DFT results

According to optB86b-vdW, PtTe (space group P63/mmc) has an electronic density of states near the Fermi level (within about 0.2 eV) of 0.559 states/eV per atom and a ⟨vF⟩ of 6.423 10⁵ m/s. At the SevenNet-l3i5 (machine-learned potential) level, PbCdTe₂ (space group R3m) shows an E_f of -0.35 eV per atom.